Calculated properties

compound  system  functional  remark  result
amorphous InGaZnO4 (cooled at 270 K/ps)  In atom (bonded to 5 O; 3.75 Å from the defect) at an O vacancy holding one H (charge +1; as H on metal; the missing O was bonded to 1 In and 3 Zn; nearest metals Zn at 1.9 Å, Zn at 2.3 Å, In at 2.6 Å, Zn at 2.9 Å and Ga at 3.2 Å)  HSE06 on r2SCAN geometries  such values missed their lab check, which had only other elements; a learned potential made the glass; includes a lasting rearrangement of the glass  C_Q (e²qQ/h) of ¹¹⁵In -204 MHz
a-In-Ga-O (cation ratio In:Ga = 1:1)  In atom (bonded to 6 O; 2.89 Å from the defect) at an O vacancy holding two H (charge +2; as one H on metal and a hydroxyl; the missing O was bonded to 1 In and 2 Ga; nearest metals Ga at 1.8 Å, Ga at 1.9 Å, In at 2.4 Å, Ga at 3.4 Å and In at 3.8 Å)  LAK on r2SCAN geometries  such values missed their lab check, which had only other elements; a learned potential made the glass  C_Q (e²qQ/h) of ¹¹⁵In 194 MHz
a-In-Zn-O (cation ratio In:Zn = 1:1)  In atom (bonded to 4 O; to 5 O without the defect; 2.71 Å from the defect) at an O vacancy (charge +2; the missing O was bonded to 4 In; nearest metals In at 1.8 Å, In at 2.3 Å, In at 2.7 Å, In at 2.7 Å and In at 3.4 Å)  LAK on r2SCAN geometries  such values missed their lab check, which had only other elements; a learned potential made the glass; the structure isn't a minimum in HSE06; includes a lasting rearrangement of the glass  C_Q (e²qQ/h) of ¹¹⁵In -154 MHz
amorphous indium gallium zinc oxide with an atomic ratio of In:Ga:Zn = 1:2:1  In atom (bonded to 5 O and 1 H; to 6 O without the defect; 2.05 Å from the defect) at an O vacancy holding one H (charge -1; as H on metal; the missing O was bonded to 2 In and 1 Ga; nearest metals Ga at 1.6 Å, In at 1.9 Å, In at 2.3 Å, In at 3.2 Å and Zn at 3.3 Å)  r²SCAN  such values missed their lab check, which had only other elements; a learned potential made the glass; metals trap two of the electrons, and in HSE06 such forms are almost never as stable as charge +1  C_Q (e²qQ/h) of ¹¹⁵In -137 MHz; ηQ 0.41
amorphous In2O3  In atom (bonded to 6 O at 2.13 to 2.29 Å) (the lower in coupling of 2 such), defect-free, quenched sample 4  r2SCAN with semicore states  such values missed their lab check, which had only other elements; a learned potential made the glass  C_Q (e²qQ/h) of ¹¹⁵In 141 MHz
a-In-Zn-O (cation ratio In:Zn = 5:1)  In atom (bonded to 5 O at 2.07 to 2.26 Å), quenched structure 1, no defects  r2SCAN with semicore states  such values missed their lab check, which had only other elements; a learned potential made the glass  C_Q (e²qQ/h) of ¹¹⁵In -161 MHz
a-In-Ga-O (cation ratio In:Ga = 3:1)  In atom (bonded to 5 O at 2.05 to 2.19 Å), quenched structure 3, no defects  HSE06 on r2SCAN geometries  such values missed their lab check, which had only other elements; a learned potential made the glass  C_Q (e²qQ/h) of ¹¹⁵In 282 MHz
a-In-Zn-O (cation ratio In:Zn = 1:2)  In atom (bonded to 6 O; 3.34 Å from the defect) at an O vacancy holding two H (charge 0; as two H on metals; the missing O was bonded to 4 In; nearest metals In at 2.3 Å, In at 2.6 Å, In at 2.6 Å, In at 2.8 Å and Zn at 3.0 Å)  r²SCAN  such values missed their lab check, which had only other elements; a learned potential made the glass; the sign means little, as η is near 1  C_Q (e²qQ/h) of ¹¹⁵In 200 MHz; ηQ 0.91